- NbNi2 (space group I4/mmm), (001) surface, 15.6 Å film: HSEsol D(E) averaged from about 0.2 eV below to about 0.2 eV above E<sub>F</sub> 0.370 states/eV per atom
- RhSn<sub>4</sub> (space group P4/nbm): MS0 D(E) averaged from about 0.2 eV below to about 0.2 eV above E<sub>F</sub> 0.348 states/eV per atom
- La<sub>3</sub>B<sub>2</sub>N<sub>4</sub>, film with its surfaces parallel to the (100) planes, about 7 Å thick: DFT (PBEsol) D(E) averaged from about 0.2 eV below to about 0.2 eV above E<sub>F</sub> 0.353 states/eV per atom
- LaAg2Zn, (11-20) film, about 11 Å thick (on the ordered crystal's own axes): DFT-LDA D(E) averaged from about 0.2 eV below to about 0.2 eV above E<sub>F</sub> 0.793 states/eV per atom